Calculated properties

When an O atom (bonded to 2 In and 2 Ga at 1.90 to 2.30 Å) in amorphous InGaZnO4 (cooled at 270 K/ps) (defect-free, quenched sample 7) is calculated with r²SCAN (remark: such values missed their lab check; a learned potential made the glass), the quadrupole coupling C_Q of ¹⁷O is 1.30 MHz and the field-gradient asymmetry η is 0.31.